| Compound | System | Theory | Remark | Solute binding energy at the most stable site relative to a substitutional site in bulk Mo, negative if bound [eV] |
|---|---|---|---|---|
| Bi at the Σ3 (110) twist grain boundary in bcc Mo | one solute atom per 0.84 nm² | RPBE | the same calculation in r2SCAN missed its lab check | -0.31 |